Simulation summary

6H-barium ruthenium trioxide was studied in r²SCAN, where its λ at the reflectance dip equals 670 nm and its reflectivity at the bottom of the spectral dip equals 9 %. Within r²SCAN+U+rVV10, CoPO3F·3H2O (P-1) is found to have a density-of-states mass of conduction electrons of 21 m₀, a 300 K effective density of conduction-band states NC of 2.4e+21 per cm³, a splitting between the lowest CB and the next like-spin CB of 0.94 eV, a ΔE from CBM to opposite-spin CBM of 0.33 eV, an effective mass of holes of 8.3 m₀ and an in-plane hole effective mass of 11 m₀. Au7InAl2 (I4/mmm) was studied in r²SCAN, where its ε2 at 0.5 eV excluding the intraband (Drude) term equals 175, its ε2 at 0.75 eV excluding the intraband (Drude) term equals 99, its ε2 at 1 eV excluding the intraband (Drude) term equals 48, its ε2 at 1.25 eV excluding the intraband (Drude) term equals 26, its ε2 at 1.5 eV excluding the intraband (Drude) term equals 16 and its ε2 at 2 eV excluding the intraband (Drude) term equals 11. Within r²SCAN, epsilon carbide (Fe3C) is found to have a N_3d(EF) of Fe in states/(eV·Fe atom) of 0.64 and a N_2p(EF) of C in states/(eV·C atom) of 0.17. Within HSE, K4TcO4 (C2/m) is found to have a theoretical minimum vertical gap between the valence and conduction bands of 1.82 eV. Within r²SCAN+U, MgMnSbO6 (P-31c) is found to have a magnetic moment of 0.2 μ_B/atom. Sr3Al4 (Immm) was studied in r²SCAN (remark: metallic, and in good metals electrons carry most of the heat), where its Pugh ratio (K/G) equals 1.52, its longitudinal sound velocity vL equals 4.79 km/s, its shear-wave speed cs equals 2.83 km/s, its Debye-averaged speed of sound equals 3.14 km/s, its TD equals 296 K and its κph,min equals 0.58 W/m·K. Within HSE, Tb2O(SeO3)2 (P42/ncm) (remark: 4f levels left out) is found to have a theoretical band gap of 4.6 eV.